According to r²SCAN+D3(BJ)+SOC, AuCOBr in Pmmn has a volume of 24.3 Å³/atom.